DFT results

Within r2SCAN meta-GGA, rhombohedral Al7Ag2La2Ca in R3m is found to have a formation energy of -0.45 eV/atom. Within MACE-MPA-0 (machine-learned potential), tetragonal NiCoFe6 in P4/mmm is found to have a volume of 11.8 Å³/atom. Within r2SCAN meta-GGA, the (001) facet of orthorhombic HgPb2F6 in Immm (film 12.2 angstroms in thickness) is found to have an electron affinity of 3.18 eV. Within PBEsol+SOC, Al substituting for Sn in Sr2CaSnTe4 in P2/m (1 in 4) is found to have a computed widest gap near the Fermi level of 0.574 eV and a computed gap between filled and empty levels of 0.000 eV. Within PET-OMAD-S (machine-learned potential), rhombohedral Au6MgBa2Si in R-3m is found to have a formation energy of -0.51 eV/atom. A neutral Se vacancy in La3SeO3 in R-3 (28-atom cell) was studied in r2SCAN meta-GGA, where its net spin moment of the cell equals 0.000 μB and its largest spin moment on one atom equals 0.030 μB. The neutral zirconium self-interstitial in hexagonal GaZr2 in P6_3/mmc (36-site supercell) was studied in r2SCAN+SOC, where its density of states within about 0.4 eV of the Fermi level equals 0.810 states/eV per atom. The (110) facet of tetragonal Ni2PdTi3 in P4/mmm (film 7.9 angstroms in thickness) was studied in r2SCAN meta-GGA, where its surface energy equals 1.74 J/m2. tetragonal Cr2WNb in P4/mmm was studied in HSE06 hybrid DFT, where its density of states within about 0.4 eV of the Fermi level equals 0.534 states/eV per atom. The (010) facet of orthorhombic In2Co in Fddd (film 9.4 angstroms in thickness) was studied in HSE06 hybrid DFT, where its density of states within about 0.2 eV of the Fermi level equals 0.275 states/eV per atom, its spin polarisation near the Fermi level equals 20.40 % and its largest spin moment on one atom equals 1.720 μB. Within optPBE-vdW, the (001) facet of orthorhombic AlNi4 in Imma (film 5.9 angstroms in thickness) (remark: doubtful: it includes the strain energy of another functional's geometry) is found to have a surface energy of 2.04 J/m2. Within TPSS, a neutral missing aluminum atom (next to 4 As) in hexagonal Al3As2Sb in P6_3mc (48-site supercell) (remark: doubtful: the moment doesn't fit the electron count, so bands are partly filled on this k-mesh) is found to have a computed widest gap near the Fermi level of 0.685 eV and a computed gap between filled and empty levels of 0.000 eV. Within WC, a (111)-cut slab of GaTi3 (ca. 9 Å thick, outermost gallium exchanged for zinc) is found to have a density of states within about 0.2 eV of the Fermi level of 1.186 states/eV per atom, a spin polarisation near the Fermi level of 3.08 % and a largest spin moment on one atom of 0.169 μB. Within optB88-vdW, a (100)-cut slab of Zn2BaSb2 (thickness t ≈ 13 Å (ordered-cell indices), Cd substitution at the outermost Zn sites) is found to have a density of states within about 0.2 eV of the Fermi level of 0.446 states/eV per atom. Ca substituting for Sc in Sc2CrSbO8 in Cmmm (1 in 8) was studied in r2SCAN+rVV10, where its substitution energy equals 4.22 eV. The (11-20) facet of hexagonal AlAuV4C2 in P-6m2 (film 7.2 angstroms in thickness) was studied in HSE06 hybrid DFT, where its computed band gap equals 0.00 eV. Within PET-OMat-S (machine-learned potential), orthorhombic ordered K2LiAs0.5Sb0.5 in Amm2 is found to have a shear modulus (Hill average) of 9.17 GPa, a Young's modulus (Hill average) of 22.88 GPa, a highest zone-centre vibration of the computed cell of 457.2 cm⁻¹, a Poisson's ratio (Hill average) of 0.248, a longitudinal speed of sound in a polycrystal of 3.477 km/s and a transverse speed of sound in a polycrystal of 2.013 km/s. Aluminum on the cadmium site in monoclinic CdNa6Ge2 in C2/m (substitution level 1/4) was studied in HSE06 hybrid DFT, where its substitution energy equals 0.44 eV. Silicon on the arsenic site (site 3 of 5) in monoclinic ordered In0.75Ga0.25As0.625Sb0.375 in Pm (substitution level 1/10) was studied in OFR2 (remark: doubtful: it includes the strain energy of another functional's geometry), where its substitution energy equals 1.25 eV. A neutral hydrogen interstitial in tetragonal BiSc4Sb2 in I-42d (28-atom host supercell, chemical potentials taken from the elemental phases) was studied in optB88-vdW (remark: doubtful: it includes the strain energy of another functional's geometry), where its formation energy equals -0.24 eV. Within optPBE-vdW, the (100) surface of Mn5Ge in Cmmm (7.4 Å film) (remark: doubtful) is found to have a density of states within about 0.2 eV of the Fermi level of 1.072 states/eV per atom, a spin polarisation near the Fermi level of 15.13 % and a largest spin moment on one atom of 2.304 μB. The (10-10) facet of hexagonal Co3Sc2Si in P6_3/mmc (film 4.3 angstroms in thickness) was studied in DFT (PBEsol), where its work function equals 3.45 eV. Within r2SCAN+D3(BJ), In3Si3PTe8 in P1 (close pair) is found to have an interaction energy of the pair (negative for attraction) of 0.059 eV. Within HSE06 hybrid DFT, TaTiPtAl3 in P63mc is found to have a density of states within about 0.4 eV of the Fermi level of 0.496 states/eV per atom. Neutral antisite nickel on the gallium sublattice in cubic GaNiRuMg in F-43m (32-atom host supercell, chemical potentials taken from the elemental phases) was studied in MACE-MPA-0 (machine-learned potential), where its formation energy equals 1.62 eV. Within r2SCAN meta-GGA, tetragonal Fe2SrPAs in I4mm is found to have a density of states within about 0.4 eV of the Fermi level of 0.618 states/eV per atom. Within PET-OMat-S+D3(BJ) (machine-learned potential), manganese on the indium site (site 1 of 2) in epsilon-InSe (substitution level 1/16) is found to have a substitution energy of 0.87 eV. Within DFT-LDA, Sr2Cu3S3O2 in Imm2 is found to have a volume of 16.1 Å³/atom. Within HSE06 hybrid DFT, tetragonal SnVTi2 in P4/mmm is found to have a density of states within about 0.2 eV of the Fermi level of 0.498 states/eV per atom and a mean Fermi velocity of 4.471 10⁵ m/s. rhombohedral Fe8Ti3Sc in R3m was studied in r2SCAN meta-GGA (remark: doubtful), where its density of states within about 0.4 eV of the Fermi level equals 0.559 states/eV per atom, its spin polarisation near the Fermi level equals -12.50 % and its largest spin moment on one atom equals 2.534 μB. The (101) surface of Ti4CoBi2 in I4/mcm (8.7 Å film) was studied in HSEsol (remark: doubtful: it includes the strain energy of another functional's geometry), where its surface energy equals 1.73 J/m2. Within r2SCAN meta-GGA, the (010) facet of monoclinic In3Se2S2 in C2/m (film 9.6 angstroms in thickness) is found to have a density of states within about 0.2 eV of the Fermi level of 0.115 states/eV per atom.